## Ni (Fm-3m, #225), (111) facet, 22.3 Å film
DFT (PBE) results
magnetic moment per atom: 0.62 Bohr magnetons per atom

## VSe<sub>2</sub> (P-3m1, #164), free-standing 2D crystal, 1 layer
PBE+D3(BJ) results
magnetic moment per atom: 0.20 Bohr magnetons per atom

## MnCoS<sub>2</sub> (R-3m, #166), (11-20) facet, 5.3 Å film
DFT-LDA results
magnetic moment per atom: 1.05 Bohr magnetons per atom

## GeCr<sub>2</sub>SiTe<sub>6</sub> (R3, #146), free-standing 2D crystal, 4 layers
LDA+U results
magnetic moment per atom: 0.60 Bohr magnetons per atom

## PtMn (P4/mmm, #123)
WC results
magnetic moment per atom: 2.19 Bohr magnetons per atom

## FeNi<sub>2</sub> (Pmmm, #47), (110) facet, 8.1 Å film
DFT-LDA results
magnetic moment per atom: 1.32 Bohr magnetons per atom

## TiNbO<sub>4</sub> (I-4m2, #119), (100) facet, 5.9 Å film
DFT (PBE) results
magnetic moment per atom: 0.00 Bohr magnetons per atom

## Fe<sub>2</sub>CoNi (P4/mmm, #123)
DFT (PBEsol) results
magnetic moment per atom: 1.97 Bohr magnetons per atom

## Li<sub>2</sub>VAlO<sub>4</sub> (Pmmn, #59), (100) facet, 6.0 Å film
DFT (PBEsol) results
magnetic moment per atom: 0.25 Bohr magnetons per atom

## Mn<sub>3</sub>GaN (Pm-3m, #221)
DFT-LDA results
magnetic moment per atom: 0.52 Bohr magnetons per atom

## Ti<sub>3</sub>VO<sub>8</sub> (Cm, #8)
B3LYP results
magnetic moment per atom: 0.08 Bohr magnetons per atom

## VSnSSe<sub>3</sub> (Cm, #8), free-standing 2D crystal, 1 layer
PBE+D3(BJ) results
magnetic moment per atom: 0.14 Bohr magnetons per atom

## Fe<sub>3</sub>Ni<sub>2</sub> (Immm, #71), (001) facet, 13.1 Å film
DFT-LDA results
magnetic moment per atom: 1.71 Bohr magnetons per atom

## MnBi (P6<sub>3</sub>/mmc, #194)
WC results
magnetic moment per atom: 1.69 Bohr magnetons per atom
experimental value: saturation moment per atom = 1.98 μB (0 K)

## CdMn3Te4 (P-3m1), (10-10) surface, 7.3 Å film
DFT (PBE) results
remark: not the ground state
magnetic moment per atom: 1.55 Bohr magnetons per atom

## RuCoNi (P3m1, #156), (11-20) facet, 3.8 Å film
DFT (PBEsol) results
magnetic moment per atom: 0.81 Bohr magnetons per atom

## CuSnO<sub>2</sub>, free-standing 2D crystal
DFT (PBEsol) results
magnetic moment per atom: 0.08 Bohr magnetons per atom

## MnFeB<sub>2</sub>, (100)-oriented film, about 7 Å thick (on the ordered crystal's own axes), with Os for the outermost Fe
DFT (PBE) results
magnetic moment per atom: 0.78 Bohr magnetons per atom

## L10 CoPt (P4/mmm), (110) surface, 5.6 Å film
revPBE results
magnetic moment per atom: 1.24 Bohr magnetons per atom

## Nb<sub>2</sub>C, (10-10)-oriented film, about 11 Å thick, with Ti for the outermost Nb
DFT (PBE) results
magnetic moment per atom: 0.14 Bohr magnetons per atom

## Co<sub>3</sub>Fe (Pm-3m, #221)
r2SCAN meta-GGA results
magnetic moment per atom: 2.04 Bohr magnetons per atom

## MnFe5 (C2/m), (100) surface, 6.8 Å film
DFT (PBEsol) results
magnetic moment per atom: 2.07 Bohr magnetons per atom

## FeNiB<sub>2</sub> (Amm2, #38)
RPBE results
magnetic moment per atom: 0.29 Bohr magnetons per atom

## L10 MnGa (P4/mmm, #123)
PBE+rVV10L results
magnetic moment per atom: 1.25 Bohr magnetons per atom